Calculated properties

r2SCAN + spin-orbit coupling run on TbTlSe2 (space group #166), hole transport finished: thermopower at 900 K for a doping level of 1e+18 cm⁻³ = 487 μV/K, thermopower at 900 K for a doping level of 1e+19 cm⁻³ = 293 μV/K, thermopower at 900 K for a doping level of 1e+20 cm⁻³ = 127 μV/K
r2SCAN + spin-orbit coupling run on TaON (space group I41md), electrons finished: thermopower at 900 K for a doping level of 1e+18 cm⁻³ = -568 μV/K, thermopower at 900 K for a doping level of 1e+19 cm⁻³ = -370 μV/K, thermopower at 900 K for a doping level of 1e+20 cm⁻³ = -183 μV/K
r2SCAN + spin-orbit coupling run on RhPrC2 (space group #38), n-type carriers (remark: The undoped crystal's own electrons and holes change the coefficient by 10 μV/K or more up to 10²¹ per cm³ at 300 K, up to 10²¹ at 600 K and up to 10²¹ at 900 K, and the second set's often at heavier doping and lower temperature too. Those values hang on the overlap, and on giving electrons and holes the same relaxation time. r2SCAN can close a real gap) finished: thermopower at 900 K for a doping level of 1e+18 cm⁻³ = -18 μV/K, thermopower at 900 K for a doping level of 1e+19 cm⁻³ = -18 μV/K, thermopower at 900 K for a doping level of 1e+20 cm⁻³ = -19 μV/K, thermopower at 900 K for a doping level of 1e+21 cm⁻³ = -23 μV/K
r2SCAN + spin-orbit coupling run on AgCuB2F8 (space group #164), n-type carriers (remark: The undoped crystal's own electrons and holes change the coefficient by 10 μV/K or more up to 10¹⁸ per cm³ at 900 K, and the second set's often at heavier doping and lower temperature too. Those values hang on the gap, and on giving electrons and holes the same relaxation time. r2SCAN usually makes a gap too narrow. HSE06 gives these bands a gap of 3.28 eV) finished: thermopower at 900 K for a doping level of 1e+18 cm⁻³ = -552 μV/K, thermopower at 900 K for a doping level of 1e+19 cm⁻³ = -390 μV/K, thermopower at 900 K for a doping level of 1e+20 cm⁻³ = -201 μV/K, thermopower at 900 K for a doping level of 1e+21 cm⁻³ = -61 μV/K
HSE06 + spin-orbit coupling run on Hf2ZrN4 (space group Cmcm), electrons finished: thermopower at 900 K for a doping level of 1e+18 cm⁻³ = -271 μV/K, thermopower at 900 K for a doping level of 1e+19 cm⁻³ = -378 μV/K, thermopower at 900 K for a doping level of 1e+20 cm⁻³ = -199 μV/K, thermopower at 900 K for a doping level of 1e+21 cm⁻³ = -57 μV/K
r2SCAN + spin-orbit coupling run on MgCu2SiS4 (space group #121), n-type carriers finished: thermopower at 900 K for a doping level of 1e+18 cm⁻³ = -564 μV/K, thermopower at 900 K for a doping level of 1e+19 cm⁻³ = -373 μV/K, thermopower at 900 K for a doping level of 1e+20 cm⁻³ = -228 μV/K, thermopower at 900 K for a doping level of 1e+21 cm⁻³ = -149 μV/K
r2SCAN + spin-orbit coupling run on YAgP2S6 (space group P-31c), holes finished: thermopower at 900 K for a doping level of 1e+18 cm⁻³ = 819 μV/K, thermopower at 900 K for a doping level of 1e+19 cm⁻³ = 620 μV/K, thermopower at 900 K for a doping level of 1e+20 cm⁻³ = 422 μV/K, thermopower at 900 K for a doping level of 1e+21 cm⁻³ = 225 μV/K
r2SCAN + spin-orbit coupling run on β-K2CO3 (space group #15), n-type carriers finished: thermopower at 900 K for a doping level of 1e+18 cm⁻³ = -570 μV/K, thermopower at 900 K for a doping level of 1e+19 cm⁻³ = -373 μV/K, thermopower at 900 K for a doping level of 1e+20 cm⁻³ = -186 μV/K
r2SCAN + spin-orbit coupling run on AlAuS2 (space group #166), hole transport finished: thermopower at 900 K for a doping level of 1e+18 cm⁻³ = 812 μV/K, thermopower at 900 K for a doping level of 1e+19 cm⁻³ = 614 μV/K, thermopower at 900 K for a doping level of 1e+20 cm⁻³ = 417 μV/K, thermopower at 900 K for a doping level of 1e+21 cm⁻³ = 229 μV/K
r2SCAN + spin-orbit coupling run on Ge3N4 (space group #159), hole transport finished: thermopower at 900 K for a doping level of 1e+18 cm⁻³ = 710 μV/K, thermopower at 900 K for a doping level of 1e+19 cm⁻³ = 511 μV/K, thermopower at 900 K for a doping level of 1e+20 cm⁻³ = 312 μV/K, thermopower at 900 K for a doping level of 1e+21 cm⁻³ = 98 μV/K
HSE06 + spin-orbit coupling run on Ba3Te4O11 (space group #2), n-type carriers finished: thermopower at 900 K for a doping level of 1e+18 cm⁻³ = -696 μV/K, thermopower at 900 K for a doping level of 1e+19 cm⁻³ = -498 μV/K, thermopower at 900 K for a doping level of 1e+20 cm⁻³ = -299 μV/K, thermopower at 900 K for a doping level of 1e+21 cm⁻³ = -97 μV/K
r2SCAN + spin-orbit coupling run on In4SeS5 (space group Pmmn), electrons (remark: The undoped crystal's own electrons and holes change the coefficient by 10 μV/K or more up to 10¹⁸ per cm³ at 900 K, and the second set's often at heavier doping and lower temperature too. Those values hang on the gap, and on giving electrons and holes the same relaxation time. r2SCAN usually makes a gap too narrow. HSE06 gives these bands a gap of 1.27 eV) finished: thermopower at 900 K for a doping level of 1e+18 cm⁻³ = -377 μV/K, thermopower at 900 K for a doping level of 1e+19 cm⁻³ = -210 μV/K, thermopower at 900 K for a doping level of 1e+20 cm⁻³ = -78 μV/K
r2SCAN + spin-orbit coupling run on Mg4Te3S (space group #31), n-type carriers finished: thermopower at 900 K for a doping level of 1e+18 cm⁻³ = -464 μV/K, thermopower at 900 K for a doping level of 1e+19 cm⁻³ = -273 μV/K, thermopower at 900 K for a doping level of 1e+20 cm⁻³ = -135 μV/K
HSE06 + spin-orbit coupling run on Be2GeSiAs4 (space group #82), hole transport finished: thermopower at 900 K for a doping level of 1e+18 cm⁻³ = 620 μV/K, thermopower at 900 K for a doping level of 1e+19 cm⁻³ = 424 μV/K, thermopower at 900 K for a doping level of 1e+20 cm⁻³ = 238 μV/K, thermopower at 900 K for a doping level of 1e+21 cm⁻³ = 99 μV/K
r2SCAN + spin-orbit coupling run on Ga2SrO4 (space group #14), hole transport (remark: The holes are so heavy that they may hop rather than move in bands, which the calculation assumes) finished: thermopower at 900 K for a doping level of 1e+18 cm⁻³ = 768 μV/K, thermopower at 900 K for a doping level of 1e+19 cm⁻³ = 569 μV/K, thermopower at 900 K for a doping level of 1e+20 cm⁻³ = 370 μV/K, thermopower at 900 K for a doping level of 1e+21 cm⁻³ = 167 μV/K
HSE06 + spin-orbit coupling run on AlIn3As4 (space group #215), n-type carriers finished: thermopower at 900 K for a doping level of 1e+18 cm⁻³ = -297 μV/K, thermopower at 900 K for a doping level of 1e+19 cm⁻³ = -132 μV/K